Compound & Symmetry & System & Method & Remark & Result \\
\hline
lithium niobate (LiNbO$_3$) & R3c & LiNbO3-type structure, in tension along [0001], other stresses relaxed & DFT-PBEsol & past the first instability in r2SCAN & true stress in tension at 12.5% strain 21.0 GPa; true stress in tension at 15% strain 23.6 GPa; true stress in tension at 17.5% strain 25.3 GPa; true stress in tension at 20% strain 25.8 GPa; true stress in tension at 22.5% strain 25.5 GPa; true stress in tension at 25% strain 25.1 GPa \\
inward migration of O at the Al$_3$Ta(110) surface with Al termination & - & 1.4 O atoms/nm², from its most stable site on the surface to that up to 2.15 Å deep & rev-vdW-DF2 & not checked against measurements & overall electronic energy barrier (w/o ZPVE) 2.52 eV; ZPE correction to the activation energy -0.03 eV; pre-exponential factor at 300 °C 6.9e+12 s⁻¹ \\
Cu(100) with 5.9 Cl per nm² on its terrace & - & etch step *CuCl + *Cl → CuCl2(g) (the Cu is an adatom, and takes Cl from the terrace), 1.01 nm² cell & RPBE//r2SCAN+rVV10 & not checked against measurements; the open-shell product is less sure & overall activation barrier including product desorption (maximum energy increase from any state to a subsequent one) 1.76 eV \\
amorphous Al$_2$O$_3$ with 7.2 OH groups/nm² & - & O atom (bonded to C, and to Al of the surface) of intact adsorbed acetone, coverage 0.90 per nm² & PBEsol ΔSCF on r2SCAN+rVV10 geometries & not checked against measurements; one small patch, and a learned potential made the glass; the surface is metastable, as it has a lower form; less sure, as electrons probably drifted into a level that the hole pulls down & core-level O 1s binding-energy shift (relative to O bonded to C in gaseous acetone) 0.64 eV \\
gas-phase PCl$_2$Br fragmenting into PCl$_2$ and atomic bromine & - & - & ωB97M-V//ωB97X-D3(BJ) & not checked against measurements & energy required to break the bond at T = 0 K 2.58 eV \\
melt-quenched amorphous InGaZnO$_4$ (quench rate 270 K/ps) & - & Zn atom (bonded to 4 O; 3.90 Å from the defect) at interstitial H (charge +1; as a hydroxyl; nearest metals Ga at 2.5 Å, Zn at 2.5 Å, Ga at 2.7 Å, Ga at 3.4 Å and In at 3.4 Å) & DFT (r2SCAN) & such values missed their lab check; a learned potential made the glass & ⁶⁷Zn NQCC (C_Q) -31.5 MHz; asymmetry η$_Q$ of the quadrupole coupling tensor 0.69 \\
RuCp2 adsorbed on Al-terminated RuAl(100) & - & - & r2SCAN+rVV10//rev-vdW-DF2 & the same calculation in rev-vdW-DF2 missed its lab check & adsorption energy (negative values indicate binding) -0.62 eV; E$_{form}$ (ref. Ru(s), CH$_4$(g), H$_2$(g)) 12.75 eV \\
reaction star-C4* → CCC* + C* on Al-terminated θ-CuAl2(001) & - & star-C4: three bare carbon atoms around a fourth & r2SCAN+rVV10//rev-vdW-DF2 & the same calculation in rev-vdW-DF2 missed its lab check; the surface itself rearranges & activation energy (E$_a$) relative to the adsorbed reactant state 0.69 eV \\
methylated amorphous SiO$_2$ with 2.8 Si-CH$_3$/nm² and 1.4 OH/nm² (model of SiOCH) & - & (dimethylamino)trimethylsilane adsorbed, 1.45 nm² cell & transition-state theory on rev-vdW-DF2//r2SCAN+rVV10 & not checked against measurements; one patch of a glass that a learned potential made; the slab may have a lower form & Arrhenius parameter E$_a$ of molecular desorption at 250 °C 0.69 eV; 150 °C rate constant for desorption as the intact molecule, as log10(k/s⁻¹) 9.9; 250 °C rate constant for desorption as the intact molecule, as log10(k/s⁻¹) 11.5; 350 °C rate constant for desorption as the intact molecule, as log10(k/s⁻¹) 12.6 \\
amorphous HfO2 with 6.7 OH per nm² & - & reaction O-H* + HfCp(NMe2)3 → O-Hf(C5H5)(NMe2)2* + HNMe2 (HfCp(NMe2)3 = (cyclopentadienyl)tris(dimethylamido)hafnium) at a full inhibitor layer of acetylacetone (enol) (bound by Hacac + OH* → C5H7O2* + H2O; 3.3 per nm²), 1.19 nm² cell & optB88-vdW//r2SCAN+rVV10 & not checked against measurements; a surface atom is drawn up, over an unknown barrier; one patch of a glass that a learned potential made & ΔE$_{rxn}$ (separated reactants → adsorbed products) 0.16 eV; energy of the separated products relative to the separated reactants 0.39 eV \\
antipolar orthorhombic Pbca Hf$_{0.5}$Zr$_{0.5}$O$_2$ with a barium cation fraction of 3.12% and a compensating oxygen-vacancy concentration of 1.56% of O sites & - & stress-free, one quasi-random Zr16Hf15BaO63 cell & r2SCAN+rVV10 & - & mean Bader charge on Ba atoms 1.54 e; mean Bader charge on Hf atoms 2.73 e; mean Bader charge on Zr atoms 2.68 e; mean Bader charge on O atoms -1.35 e \\
interstitial H near the GeO$_2$/Ge(001) interface & - & 0.8 Å into the amorphous GeO2 from interface 1, bonded to 1 O at charge +1, bonded to 1 O at charge -1, Fermi level at the VBM of Ge, against H2 molecules & DFT (r2SCAN) & one site in one model; not checked against measurements & formation energy, charge state +1 0.23 eV \\
cubic boron arsenide & F$\bar{4}$3m & magnesium replacing boron (Mg$_{\mathrm{B}}$) & DFT (r2SCAN) & - & distance between Mg and its nearest neighbor As in the -1 charge state 2.29 Å; off-centre displacement of the Mg atom at charge -1 0.01 Å \\
3-layer H-phase MoTe$_2$ with the stacking sequence AbA-CaC-AbA & - & sites lettered from the bottom, anions in capitals & HSE06-D3(BJ) on r2SCAN+rVV10 geometries & not checked against measurements & electrostatic potential difference (vacuum above minus vacuum below) 0.0 mV; vertical 2D polarization (up is positive) 0.000 pC/m \\
BaZnSi & P6$_3$/mmc & r2SCAN structure & r2SCAN+SOC & - & ρλ along the a axis at constant λ 44.8 ×10⁻¹⁶ Ω m²; resistivity–mean free path product for transport along c, constant-λ approximation 114 ×10⁻¹⁶ Ω m²; resistivity times electron mean free path (same λ for all states, from the directional mean of the conductivity) 56.2 ×10⁻¹⁶ Ω m² \\
tetragonal (P42/nmc) ZrO2 with Al on 3.12% of the cation sites and Ta on 3.12% of the cation sites & - & stress-free, one quasi-random Zr30AlTaO64 cell & DFT-PBEsol & not checked against measurements & shortest edge length of the pseudo-cubic unit cell 5.058 Å; length of the middle pseudocubic axis 5.060 Å; max(a$_{pc}$, b$_{pc}$, c$_{pc}$) 5.183 Å \\
clean (100) surface of silicon with p(2×2) ordering of buckled dimers & - & Al atom (bonded to H and 2 C, and to 3 Si of the surface) of intact adsorbed AlHMe2, coverage 0.85 per nm² & PBEsol ΔSCF on r2SCAN+rVV10 geometries & its lab check passed, but had no case like this; its calibration, in a metal, may not carry over; at best metastable, as a reacted form is lower; less sure, as electrons probably drifted into a level that the hole pulls down & Al 2p3/2 binding energy (referenced to the vacuum level of the adsorbate-free surface, calibrated to one measured line) 79.41 eV \\
surface reaction CHCHCHCHCCHC* + O* ⟶ CHCCHCHCCHC* + OH* on the Ru(10$\bar{1}$1) slab & - & - & r2SCAN+rVV10//rev-vdW-DF2 & the same calculation in rev-vdW-DF2 missed its lab check & activation energy E$_a$ (reference: reactants adsorbed separately) 1.48 eV \\
model 3 of the SiO$_2$/Si(001) interface & - & Si atom (bonded to 1 F at 1.59 Å, 2 O at 1.62 to 1.63 Å and 1 Si at 2.28 Å; bonded to the added F; 0.4 Å into the amorphous SiO2 from the interface) at a regular Si-Si bond with added 2 F (charge 0; 0.6 Å into the Si from the interface) in a stack & HSE06 ΔSCF & atoms' shifts narrowly missed their lab check; one small model of the interface; atoms move off their sites; the frozen core made Si's shifts 12% too large in test molecules; includes this model's interface dipole & ΔE$_B$(Si 2p) referenced to the mean E$_B$ inside the Si without the defect 2.90 eV \\
the gas-phase ion-pair formation e⁻ + SMe → H2CS⁺ + H⁻ + e⁻ & - & parent molecule: methanethiyl radical & CCSD(T)//ωB97X-D3(BJ) & not checked against measurements & reaction threshold energy from thermochemistry at 0 K 10.78 eV \\
electron-impact fragmentation of AlCl2Br gas into the cation AlClBr⁺ and the atomic anion Cl⁻ & - & - & r2SCAN-D4//ωB97X-D3(BJ) & not checked against measurements & reaction threshold energy from thermochemistry at 0 K 9.07 eV \\
loss of the cyclic CCHCHCHCH ligand from adsorbed Ni(cyclo-CCHCHCHCH) to the Ni(111) surface, leaving Ni* & - & - & harmonic transition-state theory on RPBE//rev-vdW-DF2 & the saddle has no imaginary mode on a rigid slab & log10 k$_{fwd}$ (s⁻¹) at 200 °C 4.5; log10 k$_{fwd}$ (s⁻¹) at 300 °C 6.0; log10 k$_{fwd}$ (s⁻¹) at 400 °C 7.0; log10 of the backward rate constant in site⁻¹ s⁻¹ at 300 °C and unit coverages 11.7 \\
β-Si3N4 & P63/m & Cr on Si's site, charge +1, spin 1/2, about Cs symmetry, nucleus: Si with 4 N at 1.72 to 1.77 Å, 3.06 Å from the atom with the most spin & PBEsol on HSE06 geometries & the isotropic part lacks core polarization & ²⁹Si isotropic hf coupling (A$_{xx}$ + A$_{yy}$ + A$_{zz}$)/3 -11.5 MHz; A$_{dip}$(²⁹Si) (A∥ = A$_{iso}$ + 2A_dip) -1.37 MHz \\
ruthenium cluster (n = 4) on a bare WC(0001) substrate with an tungsten-terminated surface & - & unreacted with the surface & DFT-PBEsol & the same calculation in r2SCAN+rVV10 missed its lab check; a larger cell may hold a lower, longer shape & energy of the heaped or upright form less the flat-lying form 2.67 eV \\
antipolar orthorhombic (Pbca) HfO2 with Zr on 75% of the cation sites, with the dopants filling adjacent cation planes in turn, normal to the polar phase's c axis & - & stress-free, Zr24Hf8O64 cell & DFT (r2SCAN) & not checked against measurements & relative energy with respect to the ferroelectric Pca2_1 phase -11.5 meV per formula unit \\
surface reaction (CH$_3$)$_3$CN* + O* ⟶ CH$_3$C(CH$_2$)(CH$_3$)N* + OH* on the Mo(111) slab & - & - & RPBE//rev-vdW-DF2 & not checked against measurements & energy change of the surface reaction, each species adsorbed on its own 0.39 eV \\
bimolecular gas-phase exchange IrF$_6$ + Si$_2$H$_6$ → IrHF$_5$ + SiH$_3$SiH$_2$F & - & - & PW6B95-D3(BJ)//ωB97X-D3(BJ) & not checked against measurements; strong spin-orbit coupling is left out & enthalpy of reaction at 298 K -127.5 kJ/mol \\
nitrogen-containing SiO$_2$ on the ±(0001) surfaces of 4H-SiC & - & added O atom (bonded to 1 C at 1.37 Å and 1 Si at 1.58 Å with an angle of 143°; 0.5 Å into the 4H-SiC from the interface at the C face (000-1) of 4H-SiC) at interstitial O (charge 0; 0.5 Å into the 4H-SiC from the interface at the C face (000-1) of 4H-SiC) in a stack & HSE06 ΔSCF & atoms' shifts narrowly missed their lab check; one small model of the interface; a lower structure may be missing; includes this model's interface dipole & O 1s CLS vs. mean BE inside defect-free a-SiO$_2$ -0.31 eV \\
substrate-free ZrO$_2$ film 3 cation layers thick, cut parallel to the (111) plane of the non-polar Pbcn crystal & - & indexed on a 5.0 × 5.6 × 5.2 Å cell, bare & r2SCAN+rVV10 & not checked against measurements; the Pbcn crystal isn't quite a minimum; the film left that phase as it relaxed, and what it became depends on the search; the k-mesh can miss a band edge & ionization energy averaged over both surfaces 7.14 eV; electron affinity χ (two-surface average) 2.79 eV; calculated VBM–CBM gap (counting any surface states) 4.3 eV \\
polar orthorhombic (Pca21) ZrO2 with Fe on 6.25% of the cation sites and compensating vacancies on 1.56% of the O sites & - & stress-free, one quasi-random Zr30Fe2O63 cell, uniform polarization reversal with oxygen crossing the cation planes, through Pbcm & r2SCAN+rVV10 & - & volume per cation at the transition state 32.91 Å3; calculated VBM–CBM gap (at the transition state) 1.9 eV \\
titanium (Ti) & P6$_3$/mmc & vanadium on the titanium sublattice at the γ$_{us}$ configuration for (10$\bar{1}$0) slip by 1/3[$\bar{1}$2$\bar{1}$0] & PBEsol on r2SCAN geometries & not checked against measurements; this method finds another magnetic state & segregation energy at the site closest to the fault plane (negative = bound) -0.065 eV \\
amorphous SiCN:H with a hydrogen content of 21 at.% (simulation cell Si$_{46}$N$_{32}$C$_{26}$H$_{28}$) & - & reaction Si-N + H2O → Si-OH + H-N of one molecule with one Si-N bond, at one 1.84 Å bond picked for a low transition state, with the attacked Si bonded to 1 N and 3 C, and the leaving N to 3 Si at angles of 84° and 132° to the bond & transition-state theory on r2SCAN+rVV10 & not checked against measurements; the glass is a bond-switching model; this glass's gap and easiest reactions may be those of defects; may be several orders of magnitude too high; no tunnelling or back reaction & log10 of the rate constant in s⁻¹ from the pre-reaction complex at 25 °C 5.0; lg r at 25 °C (reaction frequency r per bond in s⁻¹, gas uptake equilibrated at 1 bar) 4.6 \\